Simulation summary

Task: estimate the DFT (PBEsol) result for Ti$_{2}$CuC [P6$_{3}$/mmc, no. 194].
Answer: elastic constant C33 191.1 GPa, elastic constant C44 11.53 GPa, Poisson's ratio (Hill average) 0.411, longitudinal speed of sound in a polycrystal 5.688 km/s, transverse speed of sound in a polycrystal 2.210 km/s and elastic Debye temperature 320.4 K